Simulation summary

pristine surface of amorphous InGaZnO4, surface Ga atom (bonded to 3 O, and to Cl of the adsorbate; 1.1 Å below the adsorbate-free surface's top heavy atom) beside reacted Si2Cl6 (split into Cl5Si2 (on O and Zn) and Cl (on Ga)), areal coverage of 0.86 per square nanometer; HSE06 ΔSCF on r2SCAN+rVV10 geometries (remark: its lab check passed, but had no case like this; one small patch, and a learned potential made the glass; other products may be lower); binding energy offset of the gallium 2p3/2 photoemission peak from the substrate's own peak: 0.70 eV